First-principles data

Zirconium at the indium position in rhombohedral Ga1 In1 O4 Zn1 (space group R3m) (in the growth regime where the defect forms most readily) was studied in r2SCAN with HSE06 band edges (remark: further charges may be stable), where its defect formation energy at the valence band maximum (q = +1) equals -2.32 eV and its defect formation energy at the valence band maximum (q = 0) equals 0.66 eV. Germanium at the phosphorus position in skutterudite CoP3 (in the growth regime where the defect forms most readily) was studied in r2SCAN with HSE06 band edges, where its defect formation energy at the valence band maximum (q = 0) equals 0.07 eV and its defect formation energy at the valence band maximum (q = -1) equals 0.08 eV. Within r2SCAN+rVV10 with HSE06 band edges, interstitial S in HfS2 (space group R-3m) (in the growth that favours it most) is found to have a defect formation energy at the valence band maximum (q = +2) of 0.36 eV, a defect formation energy at the valence band maximum (q = +1) of 1.17 eV, a defect formation energy at the valence band maximum (q = 0) of 1.42 eV, a defect formation energy at the valence band maximum (q = -1) of 3.90 eV and a defect formation energy at the valence band maximum (q = -2) of 4.99 eV. Within r2SCAN+rVV10 with HSE06 band edges, a tin vacancy defect in monoclinic Ba3 P3 Sn1 (space group P21/c) (in the growth regime where the defect forms most readily) (remark: further charges may be stable) is found to have a defect formation energy at the valence band maximum (q = +2) of 0.53 eV, a defect formation energy at the valence band maximum (q = 0) of 1.86 eV, a defect formation energy at the valence band maximum (q = -2) of 3.54 eV, a defect formation energy at the valence band maximum (q = -3) of 4.26 eV and a defect formation energy at the valence band maximum (q = -4) of 5.14 eV.